compound, symmetry, system, functional, remark, result
Ti₂MnTe₆, -, "point defect As_{Te} (next to 2 Mn and 1 Ti) in a sheet, 1 out of 18", PBEsol, doubtful, electron work function 4.71 eV
Cd₂Hg₂STe₃, R3m, -, r2SCAN+SOC, doubtful: it includes the strain energy of another functional's geometry, E_form -0.38 eV per atom